C2H5 on hydroxylated α-cristobalite SiO2(101) with 4.9 Q3 silanols per nm², molecular adsorption, coverage 0.61 nm⁻²; r2SCAN+rVV10 (remark: this method missed its lab check); binding energy to the surface (negative if bound): -0.38 eV